formula	space group	theory	result
Ir2FeAl	P4/mmm	DFT-r2SCAN	unscreened free-electron (Drude) plasma energy 2.28 eV; lowest principal unscreened plasma frequency 0.70 eV; position of the lowest plasmon resonance 20.62 eV; solar absorptance αs (opaque) 45 %; luminous transmittance of a 10 nm thick film 16 %; hyperbolic bandwidth 0.00 eV
Ca2ZnIn8	P4/mmm	DFT-r2SCAN	unscreened free-electron (Drude) plasma energy 5.92 eV; lowest principal unscreened plasma frequency 5.46 eV; position of the lowest plasmon resonance 11.33 eV; −Re(ε)/Im(ε) at a wavelength of 633 nm 1.5; solar absorptance αs (opaque) 19 %; luminous transmittance of a 10 nm thick film 21 %